DFT results

According to HSE06 hybrid DFT, rhombohedral Cs2Rb2HgSb2 (space group R-3m, no. 166) (-1% biaxial strain in the (0001) plane) has a cell parameter a of 6.339 Å, a lattice constant c of 31.83 Å, a calculated density of 3.962 g/cm3, a ⟨d_NN⟩ of 3.349 Å, a smallest first-neighbour distance of antimony of 2.671 Å and a largest Sb–ligand distance in the first coordination shell of 2.671 Å.

According to DFT (PBEsol), rhombohedral Cu3AuS2 (space group R32, no. 155) (+4.5% uniaxial strain along [0001]) has an average volume per atom of 19 Å³ per atom.

According to HSE06 hybrid DFT, hexagonal CaF2 (space group P63/mmc, no. 194) (at 4 GPa) has a volumetric strain of -6.142 %.

At the WC level, WTiSn2Se8 (space group C2/m) shows a N(E) within ~0.4 eV of E_F of 0.510 states/eV per atom.